Calculations on TaMn<sub>2</sub>Ga (#123) (+2.4% biaxial strain parallel to (001)) with PBEsol+SOC yield a net spin moment of 0.5 μ_B/atom.
Calculations on AlGaRe2Si2 (No. 119) with TASK yield a m<sub>e</sub>* of 0.49 m₀.